Computed values

- rhombohedral Cd2HgMgTe4 (space group No. 160): PET-OMat-S (machine-learned potential) VRH shear modulus G 12.88 GPa, Hill-averaged Young's modulus 34.30 GPa, C11 55.23 GPa, C12 25.60 GPa, C13 21.58 GPa, C33 57.69 GPa